DFT results

According to MACE-MPA-0 (machine-learned potential), a Cd-on-Al substitution (Cd_Al) in Al2B2Fe (P4/mbm) (1 in 16) has a substitution energy of 2.82 eV.
According to PBEsol, a Ta-on-Zn substitution (Ta_Zn) in ilmenite-type zinc metasilicate (R-3) (1 in 8) has a substitution energy of 2.62 eV.
According to PET-MAD-S 1.6 (machine-learned potential), a Zn-on-Li substitution (Zn_Li) in LiNaPo (P4/nmm) (1 in 8) has a substitution energy of 1.68 eV.
According to HSE06, a Na-on-Pd substitution (Na_Pd) in delafossite CoO2Pd (1 in 7) has a substitution energy of -0.35 eV.
According to PBEsol, a Sb-on-P substitution (Sb_P) in montebrasite (AlHLiO5P) (1 in 4) has a substitution energy of 5.41 eV.
At the N12 level, a Sb-on-Hf substitution (Sb_Hf) (4-fold site) in ordered Hf0.5Zr0.5S1.5Te0.5 (P2/m) (1 in 4) (remark: doubtful: it includes the strain energy of another functional's geometry) shows a substitution energy of 3.68 eV.
At the PET-OMat-S (machine-learned potential) level, a Nb-on-Pb substitution (Nb_Pb) in lead(IV) oxide (Pnma) (1 in 8) shows a substitution energy of -6.32 eV.
At the GAM level, a Na-on-Cu substitution (Na_Cu) (site 2 of 2) in kesterite-type copper zinc tin selenide (1 in 10) shows a substitution energy of -1.24 eV.
According to PBEsol, a Hf-on-Mo substitution (Hf_Mo) (15-fold site) in pentamolybdenum trisilicide (C2/c) (1 in 20) has a substitution energy of -0.63 eV.
According to r²SCAN, a Cd-on-Al substitution (Cd_Al) (site 3 of 6) in ordered AlAs0.75Sb0.25 (Cm) (1 in 24) (remark: doubtful) has a substitution energy of 1.19 eV.
According to optB88-vdW, Ge at a substitutional site (Ge_C) in rhombohedral graphite (carbon) (R-3m) (1 in 50) (remark: doubtful: it includes the strain energy of another functional's geometry) has a substitution energy of 5.54 eV.
According to SevenNet-0 (machine-learned potential), a Hf-on-Al substitution (Hf_Al) in zinc aluminate spinel (Fd-3m) (1 in 16) has a substitution energy of 0.12 eV.